Formula, Symmetry, System, Method, Remark, Interatomic distance of the most elongated Si-O neighbor pair at 0% applied shear strain [angstrom], Interatomic distance of the most elongated Si-O neighbor pair at 1.4% applied shear strain [angstrom], Interatomic distance of the most elongated Si-O neighbor pair at 3.5% applied shear strain [angstrom], Interatomic distance of the most elongated Si-O neighbor pair at 7% applied shear strain [angstrom], Interatomic distance of the most elongated Si-O neighbor pair at 8.8% applied shear strain [angstrom], Interatomic distance of the most elongated Si-O neighbor pair at 9.6% applied shear strain [angstrom]
SiO₂, "P3₁21, #152", "α-quartz structure, in shear on (11-20) along [0001], other stresses relaxed", r²SCAN, "the indices depend on the axes' setting, which may be turned 180° about c from the usual one", 1.613, 1.614, 1.617, 1.622, 1.624, 1.625